Crystal, Space group, experimental value, Method, Result
triclinic BiSb7O14, No. 1, -, r²SCAN, calculated density 6.567 g cm⁻³; mean nearest-neighbour (NN) spacing 1.995 Å; lattice parameter a 6.554 Å; lattice constant b 7.418 Å; c 7.434 Å; mean Bi–neighbor distance (3 nearest neighbors) 2.217 Å
monoclinic In2GaSb3, No. 12, -, r²SCAN, calculated density 6.886 g cm⁻³; mean nearest-neighbour (NN) spacing 2.940 Å; mean Sb–neighbor distance (6 nearest neighbors) 2.992 Å
orthorhombic Pb2Sn2SeSTe2, No. 25, -, r²SCAN, calculated density 6.846 g cm⁻³; mean nearest-neighbour (NN) spacing 2.977 Å; lattice parameter a 4.364 Å; lattice constant b 6.290 Å; c 8.996 Å; mean Se–neighbor distance (6 nearest neighbors) 3.088 Å
monoclinic HgZn4Se3STe, No. 6, -, PBEsol, calculated density 5.959 g cm⁻³; mean nearest-neighbour (NN) spacing 2.448 Å; lattice parameter a 7.019 Å; lattice constant b 4.046 Å; c 17.01 Å; β (conventional cell) 97.88 deg
monoclinic HfTa3C2, No. 12, -, r²SCAN, calculated density 14.39 g cm⁻³; mean nearest-neighbour (NN) spacing 2.205 Å; lattice parameter a 10.04 Å; lattice constant b 6.290 Å; c 7.395 Å; β (conventional cell) 132.6 deg
tetragonal RhAg8, No. 139, -, r²SCAN, calculated density 10.57 g cm⁻³; mean nearest-neighbour (NN) spacing 2.836 Å; lattice parameter a 8.602 Å; c 4.101 Å; mean Ag–neighbor distance (12 nearest neighbors) 2.881 Å
monoclinic Y2ScGaC2O2, No. 10, -, r²SCAN, calculated density 4.930 g cm⁻³; mean nearest-neighbour (NN) spacing 2.154 Å; lattice parameter a 6.048 Å; lattice constant b 3.514 Å; c 11.23 Å; β (conventional cell) 100.4 deg
triclinic Hf4Zr2S3, No. 2, -, r²SCAN, calculated density 9.326 g cm⁻³; mean nearest-neighbour (NN) spacing 2.585 Å; lattice parameter a 5.993 Å; lattice constant b 5.993 Å; c 6.651 Å; mean Zr–neighbor distance (3 nearest neighbors) 2.599 Å
orthorhombic Co5PdHfGe4, No. 38, -, r²SCAN, calculated density 9.972 g cm⁻³; mean nearest-neighbour (NN) spacing 2.355 Å; lattice parameter a 3.614 Å; lattice constant b 6.827 Å; c 11.74 Å; mean Co–neighbor distance (11 nearest neighbors) 2.600 Å
triclinic Rh4MnNiSe12, No. 2, -, PBEsol, calculated density 7.495 g cm⁻³; mean nearest-neighbour (NN) spacing 2.408 Å; lattice parameter a 6.091 Å; lattice constant b 6.092 Å; c 9.330 Å; mean Ni–neighbor distance (6 nearest neighbors) 2.421 Å
orthorhombic K2AgAuC4, No. 47, -, HSE06, calculated density 3.424 g cm⁻³; mean nearest-neighbour (NN) spacing 1.934 Å; mean Ag–neighbor distance (2 nearest neighbors) 2.011 Å; mean Au–neighbor distance (2 nearest neighbors) 1.963 Å
Sc2FeRuCo4C2, I4/mmm, -, r²SCAN, calculated density 7.252 g cm⁻³; mean nearest-neighbour (NN) spacing 2.087 Å; lattice parameter a 5.427 Å; c 7.877 Å; mean Ru–neighbor distance (2 nearest neighbors) 2.024 Å; mean Fe–neighbor distance (2 nearest neighbors) 1.914 Å
TiP4, C2/c, -, r²SCAN, calculated density 3.318 g cm⁻³; mean nearest-neighbour (NN) spacing 2.260 Å; lattice parameter a 5.373 Å; lattice constant b 11.33 Å; c 6.091 Å; β (conventional cell) 111.9 deg
BaSr5N3H3, P31m, -, HSE06, calculated density 4.252 g cm⁻³; mean nearest-neighbour (NN) spacing 2.601 Å; lattice parameter a 6.502 Å; c 6.618 Å; mean Ba–neighbor distance (6 nearest neighbors) 2.821 Å; mean Sr–neighbor distance (6 nearest neighbors) 2.719 Å
chalcopyrite CdSiSb2, -, -, HSE06, calculated density 5.278 g cm⁻³; mean nearest-neighbour (NN) spacing 2.647 Å; lattice parameter a 6.336 Å; c 12.04 Å; mean Sb–neighbor distance (4 nearest neighbors) 2.703 Å
monoclinic Li4Ba2SrCaBi4, No. 12, -, HSE06, calculated density 5.792 g cm⁻³; mean nearest-neighbour (NN) spacing 3.056 Å; lattice parameter a 19.13 Å; lattice constant b 4.950 Å; c 8.571 Å; β (conventional cell) 116.6 deg
monoclinic La2BiSbO8, No. 5, -, HSE06, calculated density 7.130 g cm⁻³; mean nearest-neighbour (NN) spacing 2.061 Å; lattice parameter a 7.288 Å; lattice constant b 11.46 Å; c 5.201 Å; β (conventional cell) 127.8 deg
rhombohedral Mg3V2O8, No. 166, "Mg3V2O8 (orthorhombic, Cmce): density = 3.473 g/cm³ (calculated from unit cell, X-ray)", HSE06, calculated density 3.478 g cm⁻³; mean nearest-neighbour (NN) spacing 1.765 Å; lattice parameter a 5.568 Å; c 16.15 Å; mean Mg–neighbor distance (4 nearest neighbors) 2.056 Å
K4InBr4Cl, I4/m, -, HSE06, calculated density 2.866 g cm⁻³; mean nearest-neighbour (NN) spacing 3.264 Å; lattice parameter a 10.46 Å; c 6.629 Å; mean Br–neighbor distance (6 nearest neighbors) 3.327 Å; mean Cl–neighbor distance (6 nearest neighbors) 3.249 Å
triclinic Fe6Al3InSi6, No. 1, -, HSE06, calculated density 5.966 g cm⁻³; mean nearest-neighbour (NN) spacing 2.283 Å; lattice parameter a 4.546 Å; lattice constant b 6.325 Å; c 7.500 Å; mean Al–neighbor distance (13 nearest neighbors) 2.691 Å
orthorhombic InGa4ScN6, No. 25, -, HSE06, calculated density 5.791 g cm⁻³; mean nearest-neighbour (NN) spacing 1.974 Å; lattice parameter a 3.272 Å; lattice constant b 9.863 Å; c 4.644 Å; mean Ga–neighbor distance (4 nearest neighbors) 1.962 Å
trigonal CsNa4LiBi2, No. 156, -, PBEsol, calculated density 3.909 g cm⁻³; mean nearest-neighbour (NN) spacing 3.170 Å; lattice parameter a 5.380 Å; c 11.01 Å; mean Na–neighbor distance (6 nearest neighbors) 3.286 Å; mean Li–neighbor distance (6 nearest neighbors) 3.315 Å
trigonal Li5AgI6, No. 157, -, PBEsol, calculated density 3.905 g cm⁻³; mean nearest-neighbour (NN) spacing 2.744 Å; lattice parameter a 7.791 Å; c 7.313 Å; mean Ag–neighbor distance (4 nearest neighbors) 2.797 Å; mean Li–neighbor distance (4 nearest neighbors) 2.742 Å
orthorhombic RuCo2Rh6, No. 71, -, PBEsol, calculated density 12.06 g cm⁻³; mean nearest-neighbour (NN) spacing 2.595 Å; lattice parameter a 3.696 Å; lattice constant b 7.890 Å; c 7.897 Å; mean Rh–neighbor distance (12 nearest neighbors) 2.627 Å
tetragonal TaVFe, No. 125, -, r²SCAN, calculated density 11.29 g cm⁻³; mean nearest-neighbour (NN) spacing 2.463 Å; lattice parameter a 5.836 Å; c 9.935 Å; mean Fe–neighbor distance (10 nearest neighbors) 2.507 Å
monoclinic HfTiSe4, No. 10, -, r2SCAN+D3(BJ), calculated density 6.391 g cm⁻³; mean nearest-neighbour (NN) spacing 2.585 Å; mean Hf–neighbor distance (6 nearest neighbors) 2.642 Å; mean Ti–neighbor distance (6 nearest neighbors) 2.573 Å
α-quartz GeO2, -, "density = 4.2797 g/cm³ (α-quartz type, 299 K, X-ray density), a = 4.972, c = 5.684 Å (trigonal, C8 type)", r²SCAN, calculated density 4.257 g cm⁻³; mean nearest-neighbour (NN) spacing 1.746 Å; lattice parameter a 4.989 Å; c 5.681 Å; mean Ge–neighbor distance (4 nearest neighbors) 1.749 Å
orthorhombic W2SiGe3, No. 38, -, r²SCAN, calculated density 11.35 g cm⁻³; mean nearest-neighbour (NN) spacing 2.637 Å; lattice parameter a 4.315 Å; lattice constant b 3.281 Å; c 12.68 Å; mean Si–neighbor distance (10 nearest neighbors) 2.704 Å
monoclinic Cd2Zn4S2TeSe3, No. 5, -, HSE06, calculated density 5.702 g cm⁻³; mean nearest-neighbour (NN) spacing 2.511 Å; lattice parameter a 8.066 Å; lattice constant b 18.83 Å; c 4.031 Å; β (conventional cell) 119.5 deg
monoclinic Hf4PdPtNi2Si4, No. 6, -, HSE06, calculated density 10.02 g cm⁻³; mean nearest-neighbour (NN) spacing 2.514 Å; lattice parameter a 7.237 Å; lattice constant b 4.179 Å; c 7.240 Å; β (conventional cell) 109.5 deg
orthorhombic HfMoS2TeSe, No. 44, -, r²SCAN, calculated density 6.449 g cm⁻³; mean nearest-neighbour (NN) spacing 2.524 Å; lattice parameter a 7.237 Å; lattice constant b 7.483 Å; c 10.37 Å; mean Hf–neighbor distance (6 nearest neighbors) 2.626 Å
monoclinic LaY5As6, No. 12, -, r²SCAN, calculated density 5.595 g cm⁻³; mean nearest-neighbour (NN) spacing 2.910 Å; lattice parameter a 7.215 Å; lattice constant b 12.50 Å; c 7.215 Å; β (conventional cell) 109.5 deg